Task: estimate the HSE12 result for the (100) surface of Mn₃Co in I4/mmm (3.5 Å film).
Answer: calculated electronic band gap 0.00 eV

Task: estimate the PBEsol result for the (110) surface of Ba₃Ca in P4/mmm (13.5 Å film).
Answer: γ_surf 0.39 J/m^2

Q: What does r²SCAN give for MoNi2Si3 in Pmc21?
A: The average DOS within approximately ±0.4 eV of the Fermi level is 0.249 states/eV per atom.

Q: What does OFR2 give for Li₂CdLa₃Pd₃ in Amm2?
A: The calculated electronic band gap is 0.00 eV.

Task: estimate the r²SCAN result for the In_Au defect in PdAuO₂ in P6₃/mmc (1 in 8).
Answer: lattice parameter along the a axis 3.238 Å, length of lattice vector c 12.07 Å, average nearest-neighbor distance at the 2-coordinate dopant site 2.101 Å and relative change in mean atomic volume 1.111 %

Task: estimate the r²SCAN+rVV10 result for a neutral Br vacancy in CoTeBr in Cm (36-atom cell).
Answer: net spin magnetisation per cell 1 Bohr magnetons and max. atomic spin moment ms 0.712 Bohr magnetons

Q: What does EAM (force field) give for the (100) surface of Ag₇Cu₂ in C2/m (13.0 Å film)?
A: The γ_surf is 1.13 J/m^2.

Q: What does r²SCAN give for a neutral S vacancy (4-fold site) in Sc2HfS4 in Cmmm (28-atom cell)?
A: The average outward movement of the atoms coordinating the defect site is -0.024 Å and the maximum host-atom displacement is 0.093 Å.